When an In atom (neighbours O at 1.98, 2.03, 2.09 and 2.21 Å; nearest metal Zn at 2.91 Å; 2.33 Å from the defect) at an O vacancy (charge +1; the missing O was bonded to 2 In and 1 Ga; nearest metals Ga at 1.7 Å, In at 2.0 Å, In at 2.3 Å, Ga at 3.3 Å and Zn at 3.8 Å) in reduced-density amorphous InGaZnO₄ (ρ = 4.75 g cm⁻³) is calculated with DFT (r2SCAN) (remark: not checked against measurements; a learned potential made the glass; this method's Ga and In couplings were 30 to 70% too small in two measured radicals; the isotropic part lacks core polarization; this form is never the stable one in HSE06), the isotropic ¹¹⁵In hyperfine coupling is 73.0 MHz, the principal ¹¹⁵In hyperfine value (smallest in size) is 66.0 MHz, the principal ¹¹⁵In hyperfine value (middle in size) is 70.0 MHz and the principal ¹¹⁵In hyperfine value (largest in size) is 84.0 MHz.